Simulation summary

| crystal | space group | functional | result |
|---|---|---|---|
| tetragonal NpO<sub>2</sub>Br<sub>2</sub> | I4/mmm | r²SCAN+rVV10 | formation energy -2.1 eV/atom |
| monoclinic Mg<sub>8</sub>Ir<sub>2</sub>Zn | C2/m | r2SCAN meta-GGA | permittivity at 633 nm (ε1) -8.2; permittivity at 633 nm (ε2) 25 |